Simulation summary

| crystal | space group | method | remark | result |
|---|---|---|---|---|
| Mg4P6N12S | I-43m | r2SCAN meta-GGA | signs depend on the cell's orientation | piezo constant e14 0.29 C/m² |
| half-Heusler TiPtGe | F-43m | r2SCAN meta-GGA | signs depend on the cell's orientation | piezo constant e14 0.00 C/m² |
| La3YSc4O12 (lanthanum yttrium scandium oxide) | Pm | r2SCAN meta-GGA | signs depend on the cell's orientation | piezo constant e31 -0.02 C/m²; piezo constant e32 -0.09 C/m²; piezo constant e33 -0.30 C/m²; piezo constant e35 -0.06 C/m² |
| Co3Fe(PO4)4 | Pm | r²SCAN+U and HSE06 | signs depend on the cell's orientation | piezo constant e31 -0.14 C/m²; piezo constant e32 0.07 C/m²; piezo constant e33 0.37 C/m²; piezo constant e35 0.14 C/m² |
| SnGeTe2 | R3m | r²SCAN+rVV10 and r²SCAN | signs depend on the cell's orientation | piezo constant e15 -0.46 C/m²; piezo constant e22 0.67 C/m²; piezo constant e31 0.11 C/m²; piezo constant e33 -1.46 C/m² |
| FeSc(AsO4)2 | I-4m2 | r²SCAN+U and HSE06 | signs depend on the cell's orientation | piezo constant e15 0.13 C/m²; piezo constant e31 0.36 C/m² |
| YBO2Se | Cmc21 | r2SCAN meta-GGA | signs depend on the cell's orientation | piezo constant e15 0.00 C/m²; piezo constant e24 0.02 C/m²; piezo constant e31 0.04 C/m²; piezo constant e32 -0.04 C/m²; piezo constant e33 -0.15 C/m² |
| SrFeRhO6 | P312 | r²SCAN+U and HSE06 | signs depend on the cell's orientation | piezo constant e14 0.00 C/m²; piezo constant e22 -0.21 C/m² |
| Mg2CdTe3 (magnesium cadmium telluride) | Cc | r²SCAN+rVV10 and r²SCAN | signs depend on the cell's orientation | piezo constant e31 0.08 C/m²; piezo constant e32 0.07 C/m²; piezo constant e33 -0.15 C/m²; piezo constant e35 0.00 C/m² |
| ZnCoGeO4 | P4122 | r²SCAN+U and HSE06 | signs depend on the cell's orientation | piezo constant e14 -0.02 C/m² |
| SrVMoO6 | P1 | r²SCAN+U and HSE06 | signs depend on the cell's orientation | piezo constant e31 0.21 C/m²; piezo constant e32 0.06 C/m²; piezo constant e33 -0.03 C/m²; piezo constant e34 -0.01 C/m²; piezo constant e35 -0.01 C/m²; piezo constant e36 -0.02 C/m² |
| MgGa2Te2Se2 | P1 | r²SCAN+rVV10 and r²SCAN | signs depend on the cell's orientation | piezo constant e21 -0.02 C/m²; piezo constant e22 0.04 C/m²; piezo constant e23 0.00 C/m²; piezo constant e24 -0.01 C/m²; piezo constant e25 -0.09 C/m²; piezo constant e26 0.02 C/m² |
| Ba2Ti11O24 | P1 | r2SCAN meta-GGA | signs depend on the cell's orientation | piezo constant e31 -0.11 C/m²; piezo constant e32 0.22 C/m²; piezo constant e33 0.48 C/m²; piezo constant e34 -0.36 C/m²; piezo constant e35 -0.21 C/m²; piezo constant e36 -0.25 C/m² |
| YWO4 (yttrium tungsten oxide) | C2 | r²SCAN+U and HSE06 | signs depend on the cell's orientation | piezo constant e14 -0.87 C/m²; piezo constant e16 0.56 C/m²; piezo constant e21 0.66 C/m²; piezo constant e22 0.29 C/m²; piezo constant e23 -0.09 C/m²; piezo constant e25 0.04 C/m² |
| CuSc5Se8 (copper scandium selenide) | F-43m | r2SCAN meta-GGA | signs depend on the cell's orientation | piezo constant e14 0.03 C/m² |
| SbP5 | Cm | r²SCAN+rVV10 and r²SCAN | signs depend on the cell's orientation | piezo constant e11 -0.54 C/m²; piezo constant e12 -0.15 C/m²; piezo constant e13 0.00 C/m²; piezo constant e15 -0.01 C/m²; piezo constant e24 -0.01 C/m²; piezo constant e26 -0.06 C/m² |